Simulation summary

## clean In0.5Ga0.5As(110) surface, etch step CH2F2(g) → CH2F (on 1 As) + F (on 1 Ga) (CH2F2 breaking its C-F bond), simulation cell of 1.46 nm²
HSE06-D3(BJ)//r2SCAN+rVV10 results
remark: not checked against measurements; the alloy is an ordered stand-in
reaction barrier measured from the adsorbed initial state: 1.02 eV
relative TS energy (separated reactants = 0): 0.67 eV
back-reaction barrier: 1.59 eV
overall E_a (max. rise from any state to a later state): 1.02 eV

## Pt diffusion in bulk fcc Ir
r2SCAN results
remark: this method missed its lab check
E_m of the Pt–vacancy complex on Ir sites: 2.66 eV

## Si2Cl6 on the Co/Si-terminated (100) surface of CoSi at an initial Cl coverage of 6.8 atoms nm⁻², in-plane cell area 1.17 nm²
rev-vdW-DF2 results
remark: this method missed its lab check on clean surfaces
E_ad (negative = bound): -0.47 eV

## 2H-AlN, carbon incorporated on the nitrogen sublattice neighboring hafnium incorporated on the aluminum sublattice, charge +1, spin 1/2, about C3v symmetry, nucleus: Al with 3 N at 1.87 to 1.89 Å and 1 C at 1.97 Å, 1.97 Å from the atom with the most spin, mean of 3 alike
r2SCAN on HSE06 geometries results
remark: the isotropic part lacks core polarization
a_iso(²⁷Al): -24.7 MHz
axial part b of the aluminum-27 hyperfine interaction (A∥ = A_iso + 2b): 1.43 MHz

## zb-AlN:Ga,Lu with Ga on 4.17% and Lu on 4.17% of cation sites, zero stress, one Al44Ga2Lu2N48 special quasirandom structure (SQS)
r2SCAN+rVV10 results
average Bader charge of Al: 2.49 e
average Bader charge of Lu: 1.91 e
average Bader charge of Ga: 1.62 e
average Bader charge of N: -2.43 e

## α-Al2O3 [R-3c], C on O's site next to Ga on Al's site, charge -1, spin 1/2, about C1 symmetry, nucleus: O with 3 Al at 1.85 to 1.93 Å and 1 Ga at 1.94 Å, 3.01 Å from the atom with the most spin
DD-PBE0 on HSE06 geometries results
isotropic hyperfine interaction with the oxygen-17 nucleus: -9.31 MHz
axial component of the ¹⁷O hyperfine tensor, (A∥ − A_iso)/2: -2.54 MHz
¹⁷O nuclear quadrupole coupling e²Qq/h: 2.31 MHz
N↑ − N↓ in the atom's Voronoi cell: 0.014 electrons

## beta-Ga2O3 [C2/m], Be on Ga's site next to Mg on Ga's site, charge -1, spin 1/2, on the Ga site with 4 O at a mean 1.84 Å and the Ga site with 6 O at a mean 2.00 Å, about C1 symmetry, nucleus: O with 1 Be at 1.73 Å, 1 Ga at 1.91 Å and 1 Mg at 2.17 Å, with the most spin
HSE06 results
PAW-sphere p spin population of the atom: 0.676 electrons

## amorphous HfO2 with fluorine, reconstructed, recoil ejection of HfF from the surface, outward-normal kick to the whole HfF group incl. shared ligands, 4 Hf-O, 2 Hf-F and 1 F-Hf bonds to the surface, Hf 3.49 Å below the highest atom, 1.19 nm² cell, 0 K
r2SCAN results
remark: a learned potential made the glass
⟨d(Hf-O)⟩ to the surface before the kick: 2.10 Å
⟨d(Hf-F)⟩ to the surface before the kick: 2.25 Å
pre-kick F-Hf surface-attachment bond length: 2.11 Å
Hf–F distance inside the group before the recoil kick: 2.08 Å
sum of Bader charges over the group's atoms prior to recoil: 1.96 e
net Bader charge of the kicked hafnium atom prior to recoil: 2.69 e

## isolated O atom on pristine Pnma-NiSi(010) (b < a, c)
transition-state theory on rev-vdW-DF2 with r2SCAN+rVV10's prefactor results
remark: the same calculation in r2SCAN+rVV10 missed its lab check on barriers; probably depends on the cell's size; the thin slab distorts; the surface is metastable, as it has a lower form
jump rate per path in the next-easiest direction after the easiest at 25 °C: 1.4e-33 s⁻¹
jump rate per path in the next-easiest direction after the easiest at 100 °C: 2.1e-24 s⁻¹
jump rate per path in the next-easiest direction after the easiest at 250 °C: 6.4e-14 s⁻¹
jump rate per path in the next-easiest direction after the easiest at 400 °C: 4.1e-08 s⁻¹

## TiO2(101) (anatase, clean surface), F atom (bonded to C, and to Ti of the surface) of intact adsorbed hexafluoroacetylacetone (enol), surface coverage 0.86 nm⁻²
r2SCAN on r2SCAN+rVV10 geometries results
remark: at best metastable, as a reacted form is lower
Bader charge on F in the ground state: -0.67 e
Bader charge of F with the core hole (hole charge included): 0.04 e
adsorbate's uptake of Bader electrons in response to core ionisation (overstates the charge transfer): 0.13

## splitting of adsorbed MoCl5 into adsorbed MoCl4 and one chlorine adatom on Si-terminated Mo3Si(110) with silicon predeposited at an areal density of 8.9 atoms/nm², in-plane cell area 1.35 nm²
harmonic transition-state theory on r2SCAN+rVV10//rev-vdW-DF2 results
remark: the same calculation in rev-vdW-DF2 missed its lab check on clean surfaces' barriers; it may split as it lands; further bonds break past the saddle
decadic logarithm of the forward rate coefficient in s⁻¹ at 200 °C: 6.9
decadic logarithm of the forward rate coefficient in s⁻¹ at 300 °C: 7.9
decadic logarithm of the forward rate coefficient in s⁻¹ at 400 °C: 8.5

## AlN:Ca,Zr (8.33 and 8.33 cat%, respectively), layered hexagonal structure with the layers fixed flat, Al40Ca4Zr4N48 SQS supercell, one configuration, coherent with wurtzite (0001) at +2% biaxial strain
r2SCAN+rVV10 results
Al effective coordination number: 3.8
mean bond distance of Al to its bonded neighbours: 1.887 Å
Ca effective coordination number: 4.7
mean bond distance of Ca to its bonded neighbours: 2.192 Å
Zr effective coordination number: 4.5
mean bond distance of Zr to its bonded neighbours: 2.071 Å

## Sn atom inserted into amorphous W50Si20N30, seeded in the largest open-volume sites and relaxed, site-averaged
RPBE on r2SCAN geometries results
remark: the same calculation in r2SCAN missed its lab check; a learned potential made the glass; other atoms move most in some hops; single hops understate the barrier to diffusion
minimum single-hop barrier: 1.99 eV
E_sol(TS) of the lowest-barrier hop, ref. bulk Sn: 3.77 eV

## bare C54-phase TiSi2(001), surface Si atom (bonded to 3 Ti, and to O of the adsorbate; 0.1 Å above the adsorbate-free surface's top heavy atom) beside reacted SO2 (split into 2 × O (on Si and Ti) and S (on Si and Ti)), surface coverage 0.64 nm⁻²
PBEsol ΔSCF on r2SCAN+rVV10 geometries results
remark: its lab check passed, but had no case like this; the thin slab distorts; the surface is metastable, as it has a lower form; other products may be lower
Si 2p3/2 binding energy (referenced to the Fermi level, calibrated to one measured line): 100.12 eV
XPS chemical shift of Si 2p3/2 from the substrate component: 0.96 eV

## O3 adsorption on clean P4_2/mnm GeO2(110), molecularly adsorbed at 0.93 per nm²
r2SCAN+rVV10 results
sum of the net atomic Bader charges over the adsorbate: -0.08 e
change in vacuum level on adsorption: -0.45 eV

## amorphous In-Ga-Zn oxide (In:Ga:Zn = 2:3:1), O atom (bonded to 3 Ga; 3.46 Å from the defect) at interstitial H (charge -1; as a hydroxyl; nearest metals Ga at 2.3 Å, Ga at 2.4 Å, In at 2.7 Å, In at 2.8 Å and In at 3.0 Å)
r2SCAN results
remark: not checked against measurements; a learned potential made the glass; metals trap two of the electrons, and in HSE06 such forms are almost never as stable as charge +1; includes a lasting rearrangement of the glass; without the cell's charged background, about 0.2 eV higher per unit of positive charge; with the core hole its sign may differ
initial-state O 1s core-level binding energy shift relative to the O average in the defect-free film: 0.23 eV
ΔE_B(O 1s, initial state) with respect to the same site in the defect-free cell: 0.25 eV